First-principles data

pristine Ru(0001), band of the symmetric Ru-N stretch of N bonded to two C and two Ru (mixed with the motion of the slab's own bonds; one mode per cell) at the reacting site before the step NMe2* + H* → HNMe2 (earlier: HNMe2 dissociates at a bond to H), 1.0 nm² cell | rev-vdW-DF2 | mean internuclear distance r of the bonds taking part in the stretch: 2.135 Å
(0001)-oriented α-Al2O3 with a hydroxylated surface (15.3 bridging OH sites/nm²), band of the antisymmetric C-H stretch of CH3 bonded to C (4 modes per cell) at the reacting site after the step O-H* + Hf(MeCp)2Me(OMe) → O-Hf(MeCp)2(OMe)* + CH4, 1.4 nm² cell | GGA-PBEsol (remark: the product may have lower forms) | mean internuclear distance r of the bonds taking part in the stretch: 1.104 Å
NH2/H-terminated AlN(10-10) (one NH2 on each surface Al, one H on each surface N), band of the antisymmetric N-H stretch of weakly hydrogen-bonded NH2 bonded to Al (one mode per cell) at the reacting site after the step N-H* + Hf(NMe2)4 → N-Hf(NMe2)3* + HNMe2, 0.9 nm² cell | rev-vdW-DF2 (remark: the product may have lower forms) | mean internuclear distance r of the bonds taking part in the stretch: 1.023 Å
a-SiO2 terminated by OH at an areal density of 4.1 nm⁻², band of the O-H stretch of hydrogen-bonded OH bonded to Si (the lower in wavenumber of 2 such; one mode per cell) at the reacting site before the step O-SiHCl2* + H2O → O-SiHCl(OH)* + HCl (earlier: SiHCl3 binds at O-H and loses Cl as HCl), 1.5 nm² cell | GGA-PBEsol (remark: one small patch, and a learned potential made the glass) | mean internuclear distance r of the bonds taking part in the stretch: 1.002 Å